First-principles data

According to DFT (PBE), a two-dimensional structure of ordered Bi₃SbSe₃.₅S₂.₅ (remark: doubtful) has an E_vac − E_VBM of 5.8 eV.